{"formula": "tetragonal NdOI", "sg": "#129", "xc": "rVV10", "remark": "doubtful", "calculated band gap Eg [eV]": 0.56}
{"formula": "orthorhombic PdRh6Fe", "sg": "#25", "xc": "DFT-PBEsol", "remark": "not the ground state", "net spin moment [μB/atom]": 0.46}